ScZr5 in P-62m, #189 | HSE | lowest optical phonon at the zone centre (negative if imaginary) 120.8 cm⁻¹
CdZn3S2Te2 in R3m, #160 | GGA-PBEsol | lowest optical phonon at the zone centre (negative if imaginary) 25.73 cm⁻¹